At the DFT-LDA level, Ag2HgGeTeS3 [P1] (remark: doubtful: it includes the strain energy of another functional's geometry) shows an energy of mixing from Ag2HgGeTe4 and Ag2HgGeS4 in the I-4 structure of 18.98 meV/atom.
At the r²SCAN level, a substitutional tellurium impurity at the titanium site in ilmenite nickel titanium oxide [R-3] (1 in 8) (remark: not the ground state) shows a net spin moment of the cell of 16 μB and a largest spin moment on one atom of 1.657 μB.
At the r2SCAN+rVV10 level, hafnium(IV) telluride [P-3m1] (under -2.4% of biaxial strain in the (0001) plane) shows a density of states within about 0.4 eV of the Fermi level of 0.254 states/eV per atom.
At the HSE level, Sn substituting for In (next to 3 As and 1 P) in In4Ga3P3As4 [Cm] (1 in 12) (remark: doubtful) shows a substitution energy of 1.3 eV.
At the HSE level, the (110) surface of HfZr5Ru4 [P4/mmm] (4.6 Å film) shows a work function of 3.8 eV.
According to r2SCAN+D3(BJ), Ta2W2S3Se5 [Cm] has a density of states within about 0.4 eV of the Fermi level of 0.331 states/eV per atom.
At the r²SCAN level, Hf2Mn3Ge [P6_3/mmc] (remark: doubtful: the cell is unstable against strain in DFT) shows a bulk modulus of 46 GPa.
At the r²SCAN level, AuInTe4 [P-1] shows a lattice constant a of 4.313 Å, a lattice constant b of 6.883 Å, a lattice constant c of 7.274 Å, a density of 7.530 g/cm³, a mean distance to the nearest neighbour of 2.758 Å and a mean distance from Au to its 6 nearest neighbours of 2.966 Å.
At the GGA-PBEsol level, VIn3Ga [R-3m] shows a formation energy of 0.1 eV per atom.
According to HISS, LaCd3 [P6_3/mmc] has a density of states within about 0.4 eV of the Fermi level of 0.521 states/eV per atom.
According to SevenNet-l3i5 (machine-learned potential), a substitutional iodine impurity at the bromine site in HPbSeBr [C2/m] (1 in 6) (remark: doubtful: it includes the strain energy of another functional's geometry) has a substitution energy of 0.4 eV.
At the GGA-PBEsol level, Pt8Cu3AgGa4 [Immm] shows a density of states within about 0.4 eV of the Fermi level of 0.264 states/eV per atom and an energy of mixing from Pt2CuGa and Pt2AgGa in the I4/mmm structure of -0.181 meV/atom.
According to TM, a sheet of Sn3PtS8 [R-3m] (1 layer) has an ionization energy of 6.5 eV.
According to optPBE-vdW, Hf4NiPtSi6 [Fmm2] has a volume of 16 Å³ per atom.
At the PBEsol+SOC level, AgCo2GaF8 [Cmmm] (remark: not the ground state) shows a largest spin moment on one atom of 2.638 μB and a largest orbital moment on one atom, in size of 0.434 μB.
At the DFT-LDA level, a Tl2HgSiSe4(100) slab [I-42m] (11.9 Å film) shows a theoretical band gap of 0.9 eV.